formula & symmetry & method & result \\
\hline
BaCaMo2O8 & I-4m2, #119 & r2SCAN meta-GGA & average QTAIM charge of Ba 1.66 e; average QTAIM charge of Ca 1.71 e; average QTAIM charge of Mo 2.69 e; average QTAIM charge of O -1.09 e \\
MnPbKBr$_5$ & C2/c, no. 15 & r²SCAN+U+rVV10 & Mn 3d-band center vs. VBM (occupied states) -3.27 eV; 4p orbital population per Br atom (occupied states) 5.6; Br 4p-band center vs. VBM (occupied states) -1.79 eV \\